| Formula | Case | Functional | Remark | Result |
|---|---|---|---|---|
| amorphous SiO2 with 4.1 OH per nm² | reaction O-H* + Ru(C6H6)(chd) → O-Ru(C6H6)(chd·H)* (Ru(C6H6)(chd) = (benzene)(1,3-cyclohexadiene)ruthenium) at a full inhibitor layer of (dimethylamino)trimethylsilane (bound by SiMe3(NMe2) + H* → SiC3H9* + C2H7N; 2.8 per nm²), 1.45 nm² cell, gas at 10 Pa | transition-state theory on rev-vdW-DF2//r²SCAN+rVV10 | not checked against measurements; a spectator ligand has slipped on or left its metal; one patch of a glass that a learned potential made; the slab has a lower form; with estimated vibrations | Arrhenius activation energy Ea with the adsorbed state as initial state, T = 250 °C 3.50 eV; base-10 logarithm of the unimolecular rate constant from the adsorbed state in s⁻¹ at 250 °C -21.3; lg(k_rev/s⁻¹), T = 250 °C 10.5; log10 of the forward turnover frequency in s⁻¹ at 250 °C, neglecting the reverse reaction -30.8 |
| reaction TiF₃(NH₂)(g) + e⁻ → TiF₂(NH₂)⁻(g) + F(g) | - | CCSD(T)//ωB97X-D3(BJ) | not checked against measurements; a ground state's spin is unsure | reaction threshold energy from thermochemistry at 0 K 5.36 eV |